DFT results

rock-salt BaO (Fm-3m) / r2SCAN / formation energy per atom: -2.8 eV/atom [lab value: formation enthalpy = -558.2 kJ/mol (298 K)]
(101) Pd$_{2}$BaP$_{2}$ surface (P4/mmm, No. 123), top layer a half layer of Pd, then P / r2SCAN / azimuthally averaged tensile surface stress: 0.9 N/m
δ′-strontium metasilicate, point defect Al$_{Si}$, site 4e at 0.16 0.09 0.41, in the growth that favours it most / r2SCAN with HSE06 band edges / defect formation energy with E$_{F}$ halfway between the VBM and CBM: 0.17 eV
(0001) TiCaTeO$_{6}$ surface (P312, No. 149), top layer a half layer of Ca, then 3 O / r2SCAN / vertical relaxation of surface calcium (negative towards the centre of the slab): -0.54 Å